Simulation summary

| compound | space group | system | functional | electron effective mass m* [m₀] |
|---|---|---|---|---|
| monoclinic Br3C2N | P21/c | external pressure of 1.5 GPa | LDA | 2.56 |
| monoclinic O2Sc | C2/m | under biaxial strain of -1.2% in the (001) plane | r2SCAN+D3(BJ) | 1.50 |
| triclinic C3H5N9 | P-1 | external pressure of 3 GPa | GAM | 1.86 |
| cubic Ga6O12SSr4 | I-43m | - | LDA | 0.39 |